First-principles data

With DFT-PBEsol, we obtain for the neutral Hᵢ defect in orthorhombic K₂HN₃C₃O₃ (space group Cmcm) (supercell of 24 atoms) a net spin magnetization integrated over the cell of 1 Bohr magnetons and a maximum spin magnetic moment on a single atom of 0.233 Bohr magnetons.